First-principles data

Ga2Al2NP3 (R3m), (11-20) surface, 7.3 Å film by mBEEF -> ionization energy 5.95 eV
Ge1 O6 Pd2 (#12), two-dimensional crystal, 2 ML by HSEsol -> ionization energy 9.35 eV
CsMgBr3 (P63/mmc), (10-10) surface, 6.5 Å film by HISS -> ionization energy 7.02 eV
Mg1 S2 Zn1 (#156), (11-20) facet, 9.7 Å slab by PBEsol+D3 -> ionization energy 6.21 eV
Ag1 Ga1 O4 Zn2 (#121), (1 0 0) facet, 12.0 Å slab by DFT (PBEsol) -> ionization energy 6.83 eV
Ra1 S3 Sr2 (#164), (10-10) facet, 11.3 Å slab by DFT (PBEsol) -> ionization energy 3.39 eV
B1 Se1 (#42), two-dimensional crystal, 3 ML by v2-sregTM -> ionization energy 5.46 eV
I5 Li2 Rb3 (#71), (0 1 0) facet, 12.2 Å slab by HSE06 hybrid DFT -> ionization energy 6.02 eV
Ca2CoTeO6 (P21/c), (010) surface, 8.4 Å film by r²SCAN+rVV10 -> ionization energy 5.46 eV
Al2 As1 Sb1 (#26), (0 1 0) facet, 14.4 Å slab by HISS -> ionization energy 5.43 eV
InP, (100) film, about 14 Å thick, with Sb for the outermost P by HSE06 hybrid DFT -> ionization energy 4.47 eV
Cu2 Na2 S4 Zr1 (#12), (0 0 1) facet, 19.5 Å slab by HSE06 hybrid DFT -> ionization energy 3.24 eV